First-principles data

## La6Ir2CoAu (No. 146), palladium dopant on a gold site (Pd_Au), 1 in 4
DFT (PBEsol) results
N(E) within ~0.4 eV of EF: 0.766 states/eV per atom

## WMoP2Sb2 (No. 8)
DFT (PBEsol) results
N(E) within ~0.4 eV of EF: 0.282 states/eV per atom
shear modulus (VRH average): 103.4 GPa
E_VRH: 255.5 GPa
Poisson's ratio (Hill): 0.235